{"formula": "LaCeF6", "sg": "Amm2", "xc": "r2SCAN+U", "magnetic moment [μ_B/atom]": 0.12}
{"formula": "Mn2P3O10", "sg": "P21/m, no. 11", "xc": "r2SCAN+U", "magnetic moment [μ_B/atom]": 0.60}